Simulation summary

r²SCAN ΔSCF on r²SCAN+rVV10 geometries predicts that an I atom (bonded to Ti; one of 4 alike) of intact adsorbed TiI4 on OH- and H-passivated Si(100)-2×1 (one of each per dimer, OH lining one side of the row and H the other) (at a coverage of 0.85/nm²) (remark: its lab check passed, but had no case like this; the surface is metastable, as it has a lower form; less sure, as electrons probably drifted into a level that the hole pulls down) has an I 3d5/2 binding energy (referenced to the vacuum level of the adsorbate-free surface, calibrated to one measured line) of 624.12 eV.
harmonic transition-state theory on RPBE//rev-vdW-DF2 gives the reaction Rh(cod)(Cp)* + H* → Rh(cod)* + CpH* on Rh(111) precovered with 10.2 H per nm² (1.57 nm² cell, cod: 1,5-cyclooctadiene) (remark: a lower path may have been missed; only an estimate, as no saddle converged; may be too fast, as any rise to the separated fragments isn't counted) a base-10 logarithm of the per-site forward rate constant in s⁻¹ at 200 °C and unit coverages of 5.4, a base-10 logarithm of the per-site forward rate constant in s⁻¹ at 300 °C and unit coverages of 6.7 and a base-10 logarithm of the per-site forward rate constant in s⁻¹ at 400 °C and unit coverages of 7.5.
r²SCAN gives interstitial H (charge -1) in amorphous indium zinc oxide with an atomic In:Zn ratio of 2:1 (remark: not checked against measurements; a learned potential made the glass; with the core hole its sign may differ; some sites may ionize in a larger cell; some sites aren't minima in HSE06; some sites include a lasting rearrangement of the glass; most sites probably have a lower form) an initial-state O 1s ΔBE scatter (1σ) among 33 sites, each averaged over O within 4 Å of the defect, relative to the same atoms without the defect of 0.08 eV.
r²SCAN predicts that an Ti atom inserted into amorphous Ta₃₉Al₁₄N₄₇ (relaxed from the largest voids, site-averaged) (remark: this method missed its lab check; a learned potential made the glass; some hops end in hardly any well; single hops understate the barrier to diffusion) has an activation energy of the lowest-barrier elementary jump of 1.53 eV and an insertion energy at the transition state of the easiest hop, with respect to bulk Ti of 1.48 eV.
r²SCAN gives Cl trapped at a vacancy of C in Ta2AlC [P63/mmc] (Cl next to 6 Ta and 6 C) (remark: rough, from a coarse k-mesh) a relaxation volume ΔV_rel of 7.5 Å³.
HSE gives a near-interface Si vacancy in SiO₂/Si(111) (3.8 Å into the Si from interface 2, at a site bonded to 4 Si) (remark: one site in one model; a metastable level; the defect moves or rebonds away from this site; a nearby site is lower; a lower state of another sort isn't counted; this method missed its lab check) a (+2/+1) charge transition level above the Si VBM of 0.93 eV, an E_c − E(+2/+1), Si of 0.19 eV, an ε(+2/+1) − E_VBM, a-SiO₂ of 4.58 eV and a separation between the amorphous SiO₂ conduction-band edge and the +2/+1 trap level, E_C − E_t of 2.89 eV.
LAK on r²SCAN geometries gives a Zn atom (bonded to 4 O; 2.44 Å from the defect) at interstitial H (charge -1; as a hydroxyl; nearest metals Zn at 2.4 Å, Ga at 2.5 Å, In at 2.6 Å, Zn at 2.7 Å and Zn at 2.7 Å) in a-In–Ga–Zn–O with cation ratio In:Ga:Zn = 1:4:1 (remark: such values missed their lab check; a learned potential made the glass; it may ionize in a larger cell; metals trap two of the electrons, and in HSE06 such forms are almost never as stable as charge +1) an electric quadrupole interaction constant C_Q(⁶⁷Zn) of -43.7 MHz.
DD-r²SCAN predicts that Pt at the Ti position (Pt_Ti) in rutile (TiO₂) (total spin moment of 1 μB in the +1 charge state and 0 μB in the 0 charge state) (remark: depends on the cell's size; the host also self-traps holes; from an extrapolated curve; such barriers missed their lab check, and real ones can be far lower) has a classical activation energy for hole capture at charge 0, from the CC diagram of 0.00 eV.
r²SCAN with half a core hole predicts that an O atom (neighbours Ga at 1.82 Å (which has 4 O), Ga at 1.88 Å (4 O), Zn at 1.99 Å (4 O)) in amorphous Ga-Zn oxide (Ga:Zn = 5:1) (defect-free, quenched sample 3, 1 eV broadening, energy scale calibrated to ZnO's measured peak) (remark: such values missed their lab check; a learned potential made the glass) has a photon energy at which the O K-edge absorption cross section first reaches 0.25 Mb of 532.81 eV, an O K-edge XAS centroid (528–548 eV) of 539.23 eV, an O K-edge XAS peak position (1st of 4 peaks) of 535.2 eV, an O K-edge photoabsorption peak location (no. 2 of 4) of 537.3 eV, an energy of the 3rd of 4 absorption maxima at the oxygen K edge of 543.4 eV and an O K-edge XAS peak position (4th of 4 peaks) of 545.9 eV.
ωB97M-V/SMD//B3LYP-D4 with 12 explicit outer waters plus a DLPNO-CCSD(T) correction found without them gives the deprotonation of [MoO₂(C₂HO₄)₂(H₂O)] to [MoO₂(C₂H₂O₄)(C₂O₄)(OH)]⁻ and H⁺ in aqueous solution (ligand, in any protonation state: oxalate) (remark: the same calculation in ωB97M-V/SMD missed its lab check; the method's mean absolute error on like measurements is 1.9 log units) a pKa (25 °C) of -2.4.
r²SCAN predicts that an O-vacancy defect near the HfO₂(100) (orthorhombic)/Al₂O₃ (amorphous) interface (5.9 Å into the orthorhombic HfO2 from interface 1, at a site bonded to 3 Hf, Fermi level at the VBM of orthorhombic HfO2, against O2 molecules) (remark: one site in one model; not checked against measurements) has a formation energy of the +1 charge state of 3.38 eV, a formation energy of the 0 charge state of 6.78 eV, a formation energy of the -1 charge state of 11.23 eV and a formation energy of the -2 charge state of 15.55 eV.
r²SCAN-D4//ωB97X-D3(BJ) predicts that Ga(C₂H₅)(CH₃O)₂ + CH₃OH → Ga(CH₃O)₃ + C₂H₆ (gas-phase protonolysis) (remark: the same calculation in ωB97M-V missed its lab check on activation energies) has a ΔH‡(298 K) relative to separated reactants on the singlet surface of 44.5 kJ mol⁻¹.
RPBE//rev-vdW-DF2 predicts that Mo(acac)3(ads) on Mo(110) at a precoverage of 9.1 H nm⁻² (1.75 nm² cell, acac: acetylacetonate) (remark: the same calculation in rev-vdW-DF2 missed its lab check on clean surfaces) has a binding energy to the surface (negative if bound) of -0.61 eV and an E_ads − E_ads(clean surface), positive if weaker of 1.38 eV.
rev-vdW-DF2 predicts that gaseous Fe(C6H6NO2)3 (C6H6NO2 has SMILES CC(=O)C(C#N)=C(C)[O-]) (from the crystalline phase in P21/c with Z_prim = 8) has a permanent electric dipole moment (μ) of 1.58 D and an average Fe–O bond length of 2.013 Å.
LAK with a full core hole on r²SCAN geometries gives an O atom (neighbours In at 2.05 Å (which has 4 O), In at 2.16 Å (5 O), In at 2.31 Å (6 O), In at 2.35 Å (6 O); 2.18 Å from the defect) at an O vacancy (charge +2; the missing O was bonded to 3 In and 1 Ga; nearest metals In at 2.4 Å, In at 2.4 Å, Ga at 2.5 Å, In at 2.6 Å and Ga at 3.1 Å) in amorphous In-Ga oxide (In:Ga = 1:1) (1 eV broadening, energy scale calibrated to ZnO's measured peak) (remark: not checked against measurements; a learned potential made the glass; includes a lasting rearrangement of the glass) a cross section at the 1st of 3 maxima in the O K-edge NEXAFS spectrum of 1.21 Mb, an O K-edge XAS peak cross-section (peak 2 of 3) of 0.55 Mb and a maximum cross-section of the 3rd of 3 peaks in the O K-edge absorption spectrum of 0.52 Mb.
r²SCAN+rVV10 predicts that SiMe3Cl adsorbed on bare α-Al2O3(1-102) (0.82 intact molecules per nm²) (remark: at best metastable, as a reacted form is lower in r2SCAN+rVV10) has a surface deformation energy of 0.11 eV, an adsorbate distortion energy of 0.12 eV, a ΔE_int of the deformed adsorbate and slab of -1.14 eV and an E_c^nl contribution to E_ads of -0.41 eV.
rev-vdW-DF2 predicts that the reaction Si2H6* → 2 SiH3* on Ru(10-15) precovered with 5.9 Si per nm² (1.35 nm² cell) has a d_TS(Si–Si) of the breaking bond of 3.01 Å, a TS imaginary mode frequency with a frozen slab (absolute value) of 146 1/cm, a net adsorbate charge at the transition state from Bader analysis of 0.23 e and a ZPVE correction to the forward barrier height of -0.01 eV.
r²SCAN+rVV10 gives the reaction Si-O + HF → Si-F + H-O of one molecule with one Si-O bond in Y₂Si₂O₇ (amorphous) (before reaction, molecule next to a 1.64 Å scissile bond chosen as representative, where the attacked silicon has 4 O ligands and the leaving oxygen binds 2 Si at 134° to the bond) (remark: a learned potential made the glass; other bonds change too) a distance of the departing oxygen atom from the attacked silicon atom of 1.72 Å, a distance from the molecule-derived F to the attacked Si site of 2.69 Å, an interatomic distance between the reacting molecule's F and the migrating H of 1.06 Å and a distance of the transferred hydrogen atom from the leaving oxygen atom of 1.27 Å.
ωB97M-V//r²SCAN+rVV10 predicts that GaMe3 adsorbed on GaAs(100)-(2×2), ending in As-S pairs (coverage 0.78 per nm², intact) (remark: not checked against measurements; at best metastable, as a reacted form is lower in r2SCAN+rVV10) has a ΔE_ads (negative means binding) of -0.88 eV.
r²SCAN+rVV10 predicts that the reaction Zr(SCH3)4* → Zr vacancy + Zr(SCH3)4(g) at a top Zr atom (originally bonded to 6 F; already out on the surface, 6.4 Å from its lattice site) on fluorinated m-ZrO₂(1̄11), F areal density 18.0 × 10¹⁴ cm⁻² (with surface reconstruction, 1.33 nm² surface cell) (remark: not checked against measurements; a state may be metastable; includes a rearrangement of the surface; the surface has many rebuilt forms, and lower ones may exist; the surface is metastable, as it has a lower form) has an etch product desorption energy of 3.69 eV.
r²SCAN+rVV10 predicts that a Cl atom (in Cl2Zr; bonded to Zr, and to Si of the surface) of reacted ZrCl4 (split into Cl2Zr (on N and Si) and 2 × Cl (on Si)) on bare (101̄0) face of beta-Si₃N₄ (at a coverage of 0.76/nm²) (remark: other products may be lower) has a chlorine–zirconium bond length of 2.81 Å, a distance from adsorbate Cl to the bonded surface Si atom of 2.20 Å and a Δz above the uppermost heavy atom of the adsorbate-free surface of 2.4 Å.
DD-PBE0 on HSE06 geometries predicts that the Sc–Mn complex (Sc_Ga–Mn_Ga) in wurtzite GaN (charge 0, spin 2, about Cs symmetry, nucleus: Ga with 4 N at 1.92 to 1.95 Å, 3.22 Å from the atom with the most spin, mean of 2 alike) has a ⁶⁹Ga quadrupolar coupling constant C_Q of 3.03 MHz and a site spin magnetisation (Voronoi-cell integration) of 0.013 electrons.
HISS gives V_O + 2 H near the a-HfO₂/a-SiO₂ interface (z = 1.5 Å into amorphous SiO₂, with z = 0 at interface 1) (remark: one site in one model; the passivant doesn't stay bonded at the defect; includes a wider rearrangement of the stack; an unsure charge correction; its depth differs with its charge; the same calculation in HSE06 missed its lab check) an ε(+4/+2) − E_VBM, a-HfO₂ of 3.01 eV.
r²SCAN gives an O atom (bonded to 3 In, 1 Ga and 1 Zn at 1.96 to 2.47 Å) in amorphous In-Ga-Zn oxide (In:Ga:Zn = 3:2:1) (defect-free, quenched sample 4) (remark: such values missed their lab check; a learned potential made the glass) a C_Q (e²qQ/h) of ¹⁷O of -2.44 MHz and an asymmetry η_Q of the quadrupole coupling tensor of 0.44.
G0W0@ωB97X-D3(BJ)//ωB97X-D3(BJ) predicts that gaseous AlMe2(NHMe) (name: dimethyl(methylamido)aluminium) (remark: not checked against measurements) has a binding energy of the occupied level numbered 8 from the HOMO, degenerate sets counted once of 16.1 eV, a binding energy of the occupied level numbered 9 from the HOMO, degenerate sets counted once of 21.3 eV, a binding energy of the occupied level numbered 10 from the HOMO, degenerate sets counted once of 21.8 eV and a binding energy of the occupied level numbered 11 from the HOMO, degenerate sets counted once of 26.6 eV.
r²SCAN ΔSCF on r²SCAN+rVV10 geometries gives a Cl atom (bonded to Ge) of intact adsorbed GeCl4 on pristine iridium (111) substrate (at a coverage of 0.98/nm²) (remark: its lab check passed, but had no case like this; partly dissociated, with a bond stretched by over 18%; at best metastable, as a reacted form is lower; a charge-transfer final state, so the main line may lie higher) a Cl 2p3/2 binding energy (referenced to the Fermi level, calibrated to one measured line) of 198.14 eV.
r²SCAN predicts that an O atom (bonded to 3 In; to 4 In without the defect; 1.86 Å from the defect) at interstitial H (charge +1; as a hydroxyl; nearest metals In at 2.4 Å, In at 2.6 Å, In at 2.7 Å, In at 2.9 Å and In at 3.0 Å) in a-In₂O₃ (remark: not checked against measurements; a learned potential made the glass; without the cell's charged background, about 0.2 eV higher per unit of positive charge; with the core hole its sign may differ) has an initial-state contribution to the O 1s binding energy shift from the average over O atoms in the defect-free film of 0.08 eV and a defect-induced initial-state shift in the O 1s binding energy of the same atom of 0.15 eV.
CCSD(T)//ωB97X-D3(BJ) predicts that the gas-phase dissociative electron attachment e⁻ + BMe2(Me-amd) → BMe(Me-amd)⁻ + CH3 (Me-amd: N,N'-dimethylacetamidinato) (remark: not checked against measurements) has a thermodynamic threshold energy at 0 K of 3.23 eV.
HISS predicts that C_Si near the interface of SiO₂ with the polar (0001) and (000-1) faces of 4H-SiC (a-SiO₂/4H-SiC(0001̄) C-face, interface 2, 5.2 Å into the a-SiO₂, site bonded to 4 O) (remark: one site in one model; not converged with the cell's size; the same calculation in HSE06 missed its lab check) has a defect effective U parameter centered on charge state -1 of -3.06 eV.
G0W0@ωB97X-D3(BJ)//ωB97X-D3(BJ) gives gaseous Ru(C6H6)2 (name: bis(benzene)ruthenium) (remark: not checked against measurements) a binding energy of the occupied level numbered 13 from the HOMO, degenerate sets counted once of 14.5 eV, a binding energy of the occupied level numbered 14 from the HOMO, degenerate sets counted once of 15.2 eV, a binding energy of the occupied level numbered 15 from the HOMO, degenerate sets counted once of 15.2 eV, a binding energy of the occupied level numbered 16 from the HOMO, degenerate sets counted once of 15.6 eV, a binding energy of the occupied level numbered 17 from the HOMO, degenerate sets counted once of 16.2 eV and a binding energy of the occupied level numbered 18 from the HOMO, degenerate sets counted once of 16.6 eV.
r²SCAN predicts that tetragonal (P42/nmc) Hf0.5Zr0.5O2 with Ga on 12.5% of the cation sites and compensating vacancies on 3.12% of the O sites (clamped to the polar phase's (001) plane at -2% biaxial strain, in its own lowest orientation, one quasi-random Hf14Zr14Ga4O62 cell) (remark: the same calculation in r2SCAN+rVV10 missed its lab check; the tetragonal cell is distorted, and is tetragonal only on average) has an energy relative to the polar orthorhombic Pca2_1 film of -36.6 meV per formula unit.
LC-ωPBE + transition-state theory with a kT/h prefactor predicts that near-interface Si dangling bond (back bonds: 2 Si, 1 O) in HfSiO₄ on Si(001) (0.7 Å into the Si from interface 1, the upper (001) face of Si against HfSiO4, total charge 0, reaction: Si• + H2O → Si-OH + H) (remark: one path at one site in one model; the released atom ends up bonded, not free; more than one step, with one saddle converged; not checked against measurements) has a log10 k_r (s⁻¹, ZPE-corrected, T = 125 °C) of -2.8 and a log10 k_r (s⁻¹, ZPE-corrected, T = 400 °C) of 3.8.